Calculated properties

- Ag3Pd(11-20) (P-6m2, No. 187), 4.2 Å film: GGA-PBEsol work function 4.54 eV
- CoPtNi (I4mm), (110) surface, 3.7 Å film: GGA-PBEsol surface energy 2.49 J/m2
- ordered In0.2Ga0.4Al0.4P(11-20) (R3m, No. 160), 3.9 Å film: vdW-DF2 calculated smallest direct gap 2.171 eV
- wurtzite BP(11-20), 7.9 Å film: DFT-LDA surface energy 2.03 J/m2
- CuNiCo (P3m1, No. 156), Li_Cu center, 11.1% Li: vdW-DF-cx density of states within about 0.4 eV of the Fermi level 1.070 states/eV per atom, spin polarisation near the Fermi level -61.66 %, net spin moment of the cell 18.7 μB, largest spin moment on one atom 1.576 μB
- SnC (I-4m2, No. 119), Ga_Sn center, under -1.5% of biaxial strain in the (001) plane, 1 in 16: GGA-PBEsol lattice constant a 3.502 Å, lattice constant c 5.079 Å, change in volume per atom -0.895 %
- TaVC2(1 1 0) (P4/mmm, No. 123), 4.4 Å film: r2SCAN meta-GGA work function 3.49 eV
- MgRh, (110) film, about 11 Å thick, with Ir for the outermost Rh: GGA-PBE density of states within about 0.2 eV of the Fermi level 0.952 states/eV per atom
- CdSiP2, (11-20) slab, about 8 Å thick (on the ordered crystal's own axes), with As for the outermost P: AM05 electron affinity 4.44 eV
- ordered Hf0.25Zr0.25Ti0.5O2 (C222, No. 21): PET-OMAD-S (machine-learned potential) volume 12.6 Å³/atom
- TaTiSi2(1 0 0) (Immm, No. 71), 3.6 Å film: GGA-PBEsol work function 3.84 eV
- InCs6As3(0 1 0) (P21/m, No. 11), 6.5 Å film: GGA-PBE electron affinity 1.60 eV
- Pb6S5Se (P-3m1, No. 164), Se_S^× center (site 2 of 3), 36-atom cell, from the pure elements: PET-OMAD-S (machine-learned potential) formation energy 0.07 eV
- ordered Mg0.5Zn0.5O (Cm, No. 8): GGA-PBEsol volume 11.9 Å³/atom
- Au7Pd (Fm-3m, No. 225): GGA-PBEsol bulk modulus 180 GPa
- Al2NiCo(0 0 1) (P21, No. 4), 9.1 Å film: r2SCAN meta-GGA density of states within about 0.2 eV of the Fermi level 0.568 states/eV per atom